Simulation summary

| Crystal | Space group | Case | Theory | Remark | Result |
|---|---|---|---|---|---|
| Ti/Si(100)-p(2×2) (single adatom, clean surface with buckled dimers) | - | - | r2SCAN+rVV10 | this method missed its lab check on metal adatoms | E_b of the adatom relative to the free atom (negative = bound) -5.088 eV |
| the gas-phase ion-pair formation e⁻ + Ag(N2) → Ag⁻ + N2⁺ + e⁻ | - | - | B2GP-PLYP-D3(BJ)//ωB97X-D3(BJ) | not checked against measurements | thermochemical threshold at 0 K 14.43 eV |
| potassium graphite (KC8) | - | r2SCAN structure, axes a < b < c | LAK + Boltzmann transport with a constant relaxation time | the same calculation in r2SCAN missed its lab check on Hall coefficients for a constant mean free path; a component's sign depends on the scattering that is assumed; so anisotropic that a polycrystal's value can lie far from the mean | ordinary Hall coefficient R_0 at 295 K in a weak field parallel to a (negative for electron-like carriers) -5.22 ×10⁻¹⁰ m³/C; ordinary R_H (B ∥ b, B → 0, 295 K) 3.47 ×10⁻¹⁰ m³/C; weak-field ordinary Hall constant at 295 K for a c-axis field (positive if hole-like) 2.21 ×10⁻¹⁰ m³/C; 295 K ordinary Hall coeff. (low field, avg. over directions, − for electrons, + for holes) 0.152 ×10⁻¹⁰ m³/C |
| β-Si3N4(0001) at a coverage of 6.0 F nm⁻² plus 6.0 NH nm⁻² | - | reaction Si* + F* + HCl(g) → SiCl* + HF(g) at a top Si atom (originally bonded to 3 N and 1 F), 1.50 nm² cell | ωB97M-V//r2SCAN+rVV10 | not checked against measurements | reaction energy of the ligand uptake step 0.60 eV |
| a-InGaZnO4 at a low density of 5.53 g/cm³ | - | H atom (of a hydroxyl; nearest O at 0.995 and 1.77 Å; its O has Zn at 1.94 Å (which has 4 O), Zn at 2.12 Å (4 O), In at 2.32 Å (5 O)) at interstitial H (charge -1; as a hydroxyl; nearest metals Zn at 2.3 Å, Zn at 2.4 Å, Ga at 3.0 Å, In at 3.0 Å and Zn at 3.0 Å) | LAK on r2SCAN geometries | such values missed their lab check, which had only other elements; a learned potential made the glass; metals trap two of the electrons, and in HSE06 such forms are almost never as stable as charge +1; includes a lasting rearrangement of the glass | ²H QCC (C_Q) 0.210 MHz; asymmetry parameter of the nuclear quadrupole interaction 0.08 |
| zincblende Si0.5Ge0.5 | - | missing germanium atom (v_Ge), an ordered alloy, charge -1, spin 1/2, about Cs symmetry, nucleus: Si with 3 Ge at 2.42 to 2.47 Å, 3.33 Å from the atom with the most spin | PBEsol on HSE06 geometries | a lower, rearranged state exists; the state is in doubt; the ground state is unsure | site spin magnetisation (Voronoi-cell integration) 0.164 electrons |
| ferroelectric LiNbO3 | R3c, No. 161 | substitutional phosphorus on the niobium site (P_Nb) | DD-RSH-CAM | this charge state isn't settled | nearest-neighbor P-O distance (charge state -2) 1.61 Å; P dopant offset from the lattice site at q = -2 0.46 Å |
| layered hexagonal ZnO doped with 16.7 cat% Mg, held flat | - | clamped to the wurtzite phase's (0001) plane at +3% biaxial strain, one quasi-random Zn40Mg8O48 cell | r2SCAN+rVV10 | not checked against measurements | cell parameter a 3.329 Å; lattice parameter c 4.557 Å |
| gaseous ZrF(NH2)⁻ | - | doublet, anion of: amidofluorozirconium | ωB97X-D3(BJ) | - | distance between Zr and F 1.973 Å; distance between Zr and N 2.069 Å; F-Zr-N bond angle 141 degrees |
| gaseous MoEtCl5 | - | - | PBE0-D3(BJ) | - | distance from the central Mo to the ligand C atom 2.195 Å; shortest Mo-Cl bond length (center to ligand) 2.247 Å; longest Mo-Cl bond length, centre to ligand 2.388 Å; IAO net atomic charge on the central molybdenum atom 1.24 e; Bader charge of the central Mo atom 2.12 e |
| I adlayer on the Rh(111) surface | - | 1.01 nm² cell | r2SCAN+rVV10//rev-vdW-DF2 | the slab's lower magnetic state isn't used | E_f per adsorbate at 7.0 nm⁻² (average, referenced to I2(g)) -2.10 eV; E_f per adsorbate at 7.9 nm⁻² (average, referenced to I2(g)) -1.84 eV; E_f per adsorbate at 8.9 nm⁻² (average, referenced to I2(g)) -1.55 eV |
| NH* → H* + N* on Si-terminated Mo3Si(110) | - | - | RPBE//rev-vdW-DF2 | not checked against measurements | reaction energy with each species adsorbed separately 0.80 eV |
| dissociative (e,2e) reaction of gas-phase AgCl(NH3) leading to neutral Ag(NH3) and the Cl⁺ ion | - | - | PBE0-D3(BJ)//ωB97X-D3(BJ) | not checked against measurements | thermochemical threshold at 0 K 17.10 eV |
| perovskite-type CaTiO3 | - | (111) film at +2% biaxial strain, space group Pc, pseudocubic axes a ≤ b ≤ c | GGA-PBEsol | not checked against measurements | polar displacement parallel to a averaged over titanium sites 0.041 Å; mean Ti polar displacement along the b axis 0.041 Å; average polar displacement of Ti along c 0.086 Å |
| rutile TiO2 with 2 Al_Ti and 1 V_O per 16-f.u. cell | - | lowest arrangement found, (101) film at -2% biaxial strain, space group P1 | LDA | not checked against measurements; the rutile cell can't hold a distortion that may lower it; for one orientation of the dopants | strain-induced energy change ΔE from the zero-stress state 27.2 meV per formula unit; average in-plane stress σ_avg (> 0 for tension) -7.5 GPa |
| monoclinic ZrO2 | P21/c | interstitial O, in its lowest form at each charge | DD-r2SCAN | not checked against measurements | lowest eigenvalue of the elastic dipole tensor in charge state 0 (positive for lattice expansion) 2.3 eV; intermediate eigenvalue of the elastic dipole tensor in charge state 0 (positive for lattice expansion) 4.6 eV; largest principal value of the elastic dipole tensor in charge state 0 (positive for lattice expansion) 5.9 eV |